Mg1 O1, Sn(Mg), charge +1, spin 1/2, about Oh symmetry, nucleus: Mg with 6 O at 2.06 to 2.11 Å, 4.25 Å from the atom with the most spin, mean of 6 alike / r2SCAN on HSE06 geometries (remark: this charge is never the stable one) / ²⁵Mg quadrupolar coupling constant C_Q: -1.35 MHz / ∫(ρ↑ − ρ↓) dV over the atom's Voronoi cell: 0.009 electrons